Simulation summary

We ran optB88-vdW on a neutral Zr interstitial in Zr4GaSnN2 (P-6m2) (32-atom cell) and found that its DOS near EF (about ±0.4 eV) is 0.483 states/eV per atom.
We ran WC on a Pb_{In} center in InAl2C (P6_3/mmc, no. 194) (1 out of 8) and found that its DOS near EF (about ±0.4 eV) is 0.163 states/eV per atom.
We ran OFR2 on TiV3 (Fm-3m) and found that its DOS near EF (about ±0.4 eV) is 1.810 states/eV per atom.
When a Cd_{Ga} center (site 3 of 6) in Ga3N2As (P3m1, no. 156) (1 out of 18) is calculated with DFT-PBEsol, the DOS near EF (about ±0.4 eV) is 0.085 states/eV per atom.
We ran DFT-HSE06 on a Rh_{Ir} center in D019 WIr3 (1 out of 18) and found that its DOS near EF (about ±0.4 eV) is 0.440 states/eV per atom.
We ran DFT-PBEsol on a Ni_{Pd} center in Pd2AgSn (Fm-3m, no. 225) (25% Ni doping) and found that its DOS near EF (about ±0.4 eV) is 0.460 states/eV per atom.
When RhPdCuIn (F-43m, no. 216) is calculated with DFT-r2SCAN, the DOS near EF (about ±0.4 eV) is 0.312 states/eV per atom.
We ran DFT-r2SCAN on Mn2CoSi (Pmmm) (remark: doubtful) and found that its DOS near EF (about ±0.4 eV) is 0.448 states/eV per atom, its spin polarization P close to the Fermi level is 92.89 % and its highest spin magnetic moment among all atomic sites is 3.233 μ_B.
We ran DFT-HSE06 on ZrNiIr (Imma, no. 74) and found that its DOS near EF (about ±0.4 eV) is 0.675 states/eV per atom.
When Cu2Cr3TaS8 (P2/m, no. 10) is calculated with DFT-HSE06 (remark: not the ground state), the DOS near EF (about ±0.4 eV) is 0.006 states/eV per atom and the highest spin magnetic moment among all atomic sites is 2.950 μ_B.
When Zr5TaSb2 (C2/c) is calculated with BEEF-vdW, the DOS near EF (about ±0.4 eV) is 0.851 states/eV per atom.
We ran DFT-PBEsol on a Pb_{Si} center (site 2 of 3) in a sheet of ordered Ge0.4Si0.6C (1 out of 12) and found that its DOS near EF (about ±0.4 eV) is 0.136 states/eV per atom.